{"formula": "SiO2", "sg": "P1", "xc": "MACE-MPA-0 (machine-learned potential)", "structural energy difference relative to the C2 form [meV per atom]": 0.00}
{"formula": "4H-carborundum", "case": "initially P63mc", "xc": "PET-OMat-S (machine-learned potential)", "structural energy difference relative to the C2 form [meV per atom]": -708.5}
{"formula": "HfTi", "sg": "Pm-3m", "xc": "TPSS", "remark": "doubtful: it includes the strain energy of another functional's geometry", "structural energy difference relative to the C2 form [meV per atom]": 113.3}